a Si dangling bond back-bonded to three N atoms near the interface of Si3N4 on the polar faces of GaN (1.0 Å into the amorphous Si3N4 from interface 2, the N face, (000-1), of GaN against Si3N4, total charge 0, reaction: Si-H + HF → Si-F + H2) was studied in r2SCAN + transition-state theory with a kT/h prefactor (remark: one path at one site in one model; not checked against measurements), where its log10(k_forward [s⁻¹]), ZPE included, at 125 °C equals -10.8, its log10(k_forward [s⁻¹]), ZPE included, at 400 °C equals -0.9, its log10 of the ZPE-corrected reverse rate constant in s⁻¹ at 125 °C equals -9.2 and its log10 of the ZPE-corrected reverse rate constant in s⁻¹ at 400 °C equals 0.1.
The reaction N-H* + MoF6 → N-MoF5* + HF on a-Si3N4 slab terminated by NH2 (4.3 nm⁻²) and NH (4.3 nm⁻²) (supercell area 1.16 nm², p_gas = 10 Pa) was studied in transition-state theory on r2SCAN+rVV10 (remark: this method missed its lab check on sticking probabilities; a lower path may exist; its edge-sharing tetrahedra may be unusually reactive; one patch of a glass that a learned potential made; the slab has a lower form), where its Arrhenius activation energy referenced to the adsorbed state at 250 °C equals 0.49 eV, its log10(ν / s⁻¹) of the reaction out of the adsorbed state at 250 °C equals 12.1, its common logarithm of the forward reaction rate coefficient (per second, from the adsorbed state) at 250 °C equals 7.3, its log10 of the backward rate constant (s⁻¹) at 250 °C equals 10.5 and its log10 of the reactive sticking coefficient at 250 °C equals -0.2.
Within r²SCAN, an O atom (bonded to 3 In and 1 Zn; 2.80 Å from the defect) at an O vacancy holding two H (charge 0; as two H on metals; the missing O was bonded to 2 Ga and 1 Zn; nearest metals Ga at 1.7 Å, Ga at 1.9 Å, Zn at 2.0 Å, Zn at 3.8 Å and In at 3.9 Å) in amorphous InGaZnO4 (remark: such values missed their lab check; a learned potential made the glass) is found to have a NQCC C_Q for ¹⁷O of -1.71 MHz and an EFG asymmetry parameter η of 0.42.
Within transition-state theory on r2SCAN+rVV10, the etch step (*Si)Si(OH)3 + HF(g) → *SiH + SiF(OH)3(g) (HF breaking the last Si-Si back bond; once the site has reacted with 2 H2O) on (2×1) Si(100) with H on every dimer atom, one each (periodic surface cell, 1.18 nm² in area) (remark: this method missed its lab check on barriers) is found to have a common logarithm of the reaction frequency per free site in s⁻¹ at 25 °C, gas supplied at 1 Torr of -12.3, a common logarithm of the reaction frequency per free site in s⁻¹ at 250 °C, gas supplied at 1 Torr of -5.9, a common logarithm of the reaction frequency per free site in s⁻¹ at 600 °C, gas supplied at 1 Torr of -2.3, a log10 of the rate constant (s⁻¹) from the adsorbed state at 25 °C of -9.8, a log10 of the rate constant (s⁻¹) from the adsorbed state at 250 °C of -0.2 and a log10 of the rate constant (s⁻¹) from the adsorbed state at 600 °C of 5.0.
P incorporated on the As sublattice (P_{As}) in α-As2Te3 (space group C2/m) (4i site, CN = 3 (Te), d_avg = 2.67 Å, each μ equal to that of the pure element) was studied in r2SCAN+rVV10 with HSE06 band edges (remark: not checked against measurements), where its formation energy (E_F = E_g/2) equals 0.39 eV and its energetically most favorable charge state, Fermi level halfway between VBM and CBM equals 0.00 e.
Within HISS, interstitial hydrogen near the interface between amorphous Al2O3 and the underlying amorphous InGaZn4O7 (amorphous Al2O3 layer, 1.5 Å away from interface 2, bonded to 1 oxygen when the charge is +1 and to 2 indium when it is -1, Fermi level at the top of the valence band of amorphous InGaZn4O7, with respect to H2 molecules) (remark: one site in one model; not checked against measurements) is found to have a formation energy, charge state +1 of -3.30 eV.
the gas-phase dissociation ZnMe(O2CH)⁻ → ZnMe + O2CH⁻ was studied in ωB97M-V//ωB97X-D3(BJ) (remark: not checked against measurements), where its energy of dissociation at 0 K equals 1.26 eV.
α-cristobalite SiO2(101) with 4.9 F per nm² and adsorbed AlCl3 (undissociated, 0.61 molecules/nm²) was studied in rev-vdW-DF2//r2SCAN+rVV10 (remark: not checked against measurements; counts from the monomer, though the vapour can be largely dimers), where its adsorption energy (negative if bound) equals -0.55 eV.
the gas-phase ion-pair formation e⁻ + IrCl(CO)3 → IrCl(CO)2⁻ + CO⁺ + e⁻ was studied in B2GP-PLYP-D3(BJ)//ωB97X-D3(BJ) (remark: not checked against measurements), where its 0 K thermochemical threshold energy equals 13.38 eV.
antipolar orthorhombic (Pbca) HfO2 co-doped with 6.25 cat.% Lu and 6.25 cat.% Ta (0 GPa, Hf28Lu2Ta2O64 quasirandom supercell, single configuration) was studied in HSE06 on r2SCAN+rVV10 geometries (remark: not checked against measurements), where its energy relative to the polar orthorhombic Pca2_1 phase equals -12.8 meV per formula unit.
Within transition-state theory on r2SCAN+rVV10, the reaction Si-H + HF → Si-F + H2 of one molecule with one Si-H bond in SiN:H (amorphous, H content 20 at.%, model Si44N62H26) (one bond (r = 1.48 Å) selected for low E_TS, attacked Si with r(Si–H) = 1.48 Å and r(Si–N) = 1.69/1.72/1.78 Å, leaving H CN = 1 (Si)) (remark: not checked against measurements; the glass is a bond-switching model; other bonds change too; no tunnelling or back reaction) is found to have a pre-exponential factor including the ZPE term at 900 °C (log10 of the value in s⁻¹) of 12.3.
Co incorporated on the Al sublattice (Co_{Al}) in zincblende AlP (space group F-43m) (defect charge -1, spin moment 3 μ_B, phonon-electron scattering not included) was studied in r2SCAN + T-matrix and Boltzmann transport (remark: this method missed its lab check on dopants that give free carriers; the defect's scattering is probably a little low; leaves out scattering by the defect's spin or reorientation), where its lattice heat conductivity for 1 × 10¹⁷ defects per cubic centimetre at 300 K equals 106 W/(m K), its κ_L at 300 K with 1 × 10¹⁸ defects/cm³ equals 105 W/(m K), its phonon thermal conductivity at 300 K and a defect density of 1 × 10¹⁹ cm⁻³ equals 98.3 W/(m K), its phonon thermal conductivity at 300 K and a defect density of 1 × 10²⁰ cm⁻³ equals 66.5 W/(m K) and its phonon thermal conductivity at 300 K and a defect density of 1 × 10²¹ cm⁻³ equals 27.3 W/(m K).
Within B2GP-PLYP-D3(BJ)//ωB97X-D3(BJ), the gas-phase ion-pair formation e⁻ + SiMe3(OCH2CF3) → SiMe3⁺ + OCH2CF3⁻ + e⁻ (remark: not checked against measurements) is found to have a 0 K thermochemical threshold energy of 8.82 eV.
Within ωB97M-V//ωB97X-D3(BJ), gaseous TeMe(SiH3) (name: methyl(silyl)tellurium) (remark: not checked against measurements) is found to have a vertical IE of 8.16 eV, an IP_ad of 7.98 eV and an AEA (anion consists of loosely bound fragments) of 0.21 eV.
Within ωB97X-D3(BJ), gaseous GeCl2(CO)⁺ (doublet, cation of: carbonyldichlorogermanium) is found to have a ZPE of 0.272 eV, a lowest harmonic vibrational frequency of 70 1/cm and a highest harmonic frequency of 2360 1/cm.
Within r2SCAN ΔSCF on r2SCAN+rVV10 geometries, a Cl atom (bonded to Si, and to Ni of the surface) of intact adsorbed SiMe3Cl on bare (010) surface of NiSi (space group Pnma, b < a and b < c) (areal coverage of 0.89 per square nanometer) (remark: not checked against measurements; the thin slab distorts; the surface is metastable, as it has a lower form; at best metastable, as a reacted form is lower) is found to have a core-level Cl 2p3/2 binding-energy shift (relative to Cl bonded to Si in gaseous SiMe3Cl, after adding the adsorbate-free surface's work function) of -0.67 eV, an initial-state part of the Cl 2p3/2 shift (relative to Cl bonded to Si in gaseous SiMe3Cl, after adding the adsorbate-free surface's work function) of 1.57 eV and a final-state (screening) part of the Cl 2p3/2 shift (relative to Cl bonded to Si in gaseous SiMe3Cl, after adding the adsorbate-free surface's work function) of -2.24 eV.